First-principles data

## Nb6GaAl (Pm-3)
r²SCAN results
mass per unit volume: 7.85 g/cm^3

## cubic Ca₂AgZn₆ (#225)
r²SCAN results
remark: elastically unstable
mass per unit volume: 5.47 g/cm^3